First-principles data

non-crystalline In-Zn oxide of metal composition In:Zn = 1:3, Zn atom (bonded to 4 O; 3.25 Å from the defect) at an O vacancy holding two H (charge 0; as two H on metals; the missing O was bonded to 2 In and 2 Zn; nearest metals Zn at 1.9 Å, Zn at 2.3 Å, In at 2.4 Å, In at 2.6 Å and Zn at 2.7 Å)
functional: LAK on r2SCAN geometries
remark: such values missed their lab check; a learned potential made the glass; includes a lasting rearrangement of the glass
quadrupole coupling C_Q of ⁶⁷Zn: -15.9 MHz

amorphous form of Ga2O3, O atom (bonded to 3 Ga; 3.54 Å from the defect) at an O vacancy (charge 0; the missing O was bonded to 3 Ga; nearest metals Ga at 1.4 Å, Ga at 1.6 Å, Ga at 2.1 Å, Ga at 3.0 Å and Ga at 3.4 Å)
functional: LAK on r2SCAN geometries
remark: such values missed their lab check; a learned potential made the glass
quadrupole coupling C_Q of ¹⁷O: 4.40 MHz

gas-phase reaction Ga(allyl)Cl2 → GaCl2 + allyl
functional: ωB97M(2)//PBE0-D3(BJ)
remark: not checked against measurements
bond dissociation enthalpy at 298 K: 250.9 kJ/mol

electron-attachment-induced fragmentation of vapor-phase RhI(CO)2 into Rh(CO)2⁻ and neutral I
functional: B2GP-PLYP-D3(BJ)//ωB97X-D3(BJ)
remark: not checked against measurements
thermochemical threshold energy at 0 K: 0.15 eV

monoclinic HfO2(-111) with hydroxyl coverages of 2.3 OH/nm² (terminal) and 2.3 OH/nm² (bridging), reaction O-H* + Hf(MeCp)2Me(OMe) → O-Hf(MeCp)Me(OMe)* + MeCpH (first ligand exchange), in-plane supercell area 1.31 nm²
functional: ωB97M-V//r2SCAN+rVV10
remark: r2SCAN+rVV10 missed its lab check on barriers; a higher saddle may lie on the way; crowded by its periodic images
activation barrier (from the adsorbed state): 1.54 eV
transition-state energy (relative to the separated reactants): -0.14 eV
reverse barrier (from the adsorbed products): 2.19 eV
overall barrier (largest rise from any state to a later one, desorption included): 1.54 eV

N-doped amorphous In-Zn-O (one N_O, In:Zn = 1:2), on O site, pre-defect bond distances to Zn/In/In = 1.88/2.03/2.05 Å, E_C − E_F = 0, w.r.t. ½N2 and ½O2
functional: DFT-HSE06
remark: a learned potential made the glass; not checked against measurements, and a related check on crystals missed; one site in one model
formation energy (charge +1): 5.34 eV
formation energy (charge -1): 3.87 eV

hafnon (HfSiO4), Vac_O center, charge -3, spin 1/2, about Cs symmetry, nucleus: O with 1 Si at 1.62 Å and 2 Hf at 2.16 to 2.17 Å, 3.69 Å from the atom with the most spin, mean of 2 alike
functional: DD-PBE0 on HSE06 geometries
remark: the state is in doubt
isotropic ¹⁷O hyperfine coupling a: -18.1 MHz
axial ¹⁷O hyperfine coupling b (A∥ = a + 2b): -2.57 MHz
quadrupole coupling eQVzz/h of ¹⁷O: -2.75 MHz
net spin on the atom (in its Voronoi cell): 0.041 electrons

bare anatase TiO2(001), etch step *TiF + HF(g) → *TiF-F + H (on 1 OH) (HF splitting its H-F bond; once the site has reacted with 1 HF), 1.28 nm² cell
functional: transition-state theory on r2SCAN+rVV10
remark: not checked against measurements; a barrierless path may exist; a lower path may exist
log10 of the rate of crossing the barrier in s⁻¹ (from the gas at 1 Torr, per free site, 250 °C): 1.5
log10 of the rate of crossing the barrier in s⁻¹ (from the gas at 1 Torr, per free site, 600 °C): 2.3
log10 of the rate constant of crossing the barrier in s⁻¹ (from the adsorbed state, 25 °C): -1.5
log10 of the rate constant of crossing the barrier in s⁻¹ (from the adsorbed state, 250 °C): 5.0
log10 of the rate constant of crossing the barrier in s⁻¹ (from the adsorbed state, 600 °C): 8.4